DFT results

1. SiTe2 (I-42d, tetragonal), spin-unpolarized: r²SCAN+rVV10 D_calc 4.73 g/cm³, cohesive energy (E_coh) 3.35 eV per atom; vs measured: SiTe2 (phase not stated): density = 4.39 g/cm³
2. rock-salt YN, neutral missing nitrogen atom (v_N), nitrogen chemical potential at its upper limit: r2SCAN energy of formation 2.89 eV
3. (2 1 3)-oriented VCr2 surface (I4/mmm, tetragonal): r2SCAN E_vac − E_F 3.95 eV
4. Sc3Zr3Ni2 (Cm, monoclinic): r2SCAN (remark: the magnetic order is undecided) maximum atomic magnetic moment μ_max 0.08 μB, saturation magnetization 0.03 T, spin polarization ratio at the Fermi energy (absolute value) 7 %, FM stabilisation energy against the most favourable competing order 1.3 meV per magnetic atom
5. (10-12)-oriented ScCuSn surface (P63mc, hexagonal): RPBE E_ads(H) from RPBE -0.65 eV, E_ads(S) from RPBE -2.66 eV, DFT-RPBE ΔΔE_ads(H − S) 2.01 eV
6. LiBC (P63/mmc), start: r²SCAN: G0W0 from r²SCAN smallest direct quasiparticle gap from G0W0 on top of r2SCAN 2.06 eV, energy difference between the lowest direct and fundamental quasiparticle gaps (G₀W₀, r²SCAN starting point) 0.34 eV
7. Sr5O2(AsO4)2 (P21, monoclinic): HSEsol volume 15.9 A^3/atom
8. KTl3UO5 (Cm, monoclinic): r2SCAN signed distance to the hull of all other phases (positive above) 30 meV atom⁻¹